Calculated properties

Task: estimate the r²SCAN+rVV10//rev-vdW-DF2 result for an adlayer of NH on Al-terminated Ni2Al3(10-11) (1.21 nm² cell) (remark: not checked against measurements; the surface itself rearranges).
Answer: adsorbate formation energy averaged over the layer, 6.6 nm⁻², with chemical potentials set by NH3(g) and H2(g) -1.21 eV, adsorbate formation energy averaged over the layer, 8.3 nm⁻², with chemical potentials set by NH3(g) and H2(g) -1.09 eV, adsorbate formation energy averaged over the layer, 10.8 nm⁻², with chemical potentials set by NH3(g) and H2(g) -1.05 eV, adsorbate formation energy averaged over the layer, 12.4 nm⁻², with chemical potentials set by NH3(g) and H2(g) -0.92 eV and adsorbate formation energy averaged over the layer, 13.2 nm⁻², with chemical potentials set by NH3(g) and H2(g) -0.80 eV

Q: What does optB88-vdW//rev-vdW-DF2 give for an adlayer of SiH on Ir(100) (1.19 nm² cell)?
A: The adsorbate formation energy averaged over the layer, 10.9 nm⁻², with chemical potentials set by SiH4(g) and H2(g) is -2.19 eV, the adsorbate formation energy averaged over the layer, 11.8 nm⁻², with chemical potentials set by SiH4(g) and H2(g) is -2.04 eV and the adsorbate formation energy averaged over the layer, 13.4 nm⁻², with chemical potentials set by SiH4(g) and H2(g) is -1.73 eV.

Q: What does RPBE//rev-vdW-DF2 give for an adlayer of NiCp on Al-terminated NiAl(100) (1.49 nm² of surface per periodic cell) (remark: not checked against measurements)?
A: The mean formation energy per adsorbate at 4.7 per nm², against Ni(s), CH4(g) and H2(g) is 6.32 eV.

Task: estimate the rev-vdW-DF2 result for O adatoms on Al-terminated D023-ZrAl3(110) (1.47 nm² of surface per periodic cell) (remark: not checked against measurements; the surface itself rearranges).
Answer: mean energy of formation per adsorbate from O2(g) at 21.1 per nm² -4.62 eV and mean energy of formation per adsorbate from O2(g) at 21.8 per nm² -4.61 eV

Q: What does r²SCAN+rVV10//rev-vdW-DF2 give for an adlayer of MeCp on Rh(100) (1.16 nm² cell) (remark: not checked against measurements; a forced packing, past saturation)?
A: The adsorbate formation energy averaged over the layer, 4.3 nm⁻², with chemical potentials set by CH4(g) and H2(g) is 5.73 eV.